Simulation summary

crystal; space group; case; method; remark; calculated band gap [eV]; experimental value
AgCuGa2S2Se2; P1; -; PBEsol0; -; 2.24; -
Al3As2InSb2; R3m; on the lattice of InAl3P2Sb2; r²SCAN+rVV10; -; 1.01; -
2H-Si0.5Ge0.5; -; -; LDA; -; 0.32; Si0.5Ge0.5 (alloy, amorphous): optical gap = 1.45 eV (film, hydrogenated a-Si,Ge:H, about 50 at.% Ge, glow discharge, Tauc plot)
AlGaIn2Te6; P1; -; DD-PBE0; -; 1.29; -
1T-Se2V; -; +4.5% shear strain between [1-100] and [11-20]; r²SCAN+rVV10; -; 0.00; -
AlMo4Ru3; P4/mmm; on the lattice of Ta4Ru3Al; HSE06; -; 0.00; -
Rb2Na2HgAs2; R-3m; on the lattice of K2Na2HgAs2; HSE06; -; 1.38; -
Ta4Pd5Au; Cmmm; -; LDA; -; 0.00; -
BPtRh2Y; P4/mmm; -; PBEsol+U; -; 0.00; -
S2SeTe3Zn6; P1; -; HISS; -; 2.63; -
AgNi5; Pmmm; -; r2SCAN; -; 0.00; -
Tl2AgBiCl6; Fm-3m; -; PBE0@PBE; -; 3.47; -
Ge4MoTi; F222; -; r2SCAN; -; 0.00; -
Ni3YZn2; P6/mmm; on the lattice of YNi3Cu2; HSE06; -; 0.00; -
Al2As5BGa2; R3m; +1.5% biaxial strain in the (10-10) plane, other dimensions held; PBEsol; doubtful: the gap is so narrow that the bands may be crossed or inverted; 0.07; -
Cu2GaZn4; I4/mmm; -; HSE06; -; 0.00; -
MoNbPdZr; F-43m; -; HSE06; -; 0.00; -
Ir2Ti3W; P4/mmm; -; HSE06; -; 0.00; -
Ge2Ni2PdPt; P4mm; -; HSE06; -; 0.00; -
ordered Hf0.5Zr0.5N; Pmma; -; LDA; -; 0.00; -
MoNbS6V; Cm; +1% biaxial strain in the (001) plane; r²SCAN+D3(BJ); -; 0.00; -
CHf2N2Zr; P3m1; -; rev-vdW-DF2; -; 0.00; -
GaAl2BP4; R3m; +2.4% biaxial strain in the (0001) plane; PBEsol; -; 0.77; -
BeCdP4Si2; I-4; -; TASK; -; 2.03; -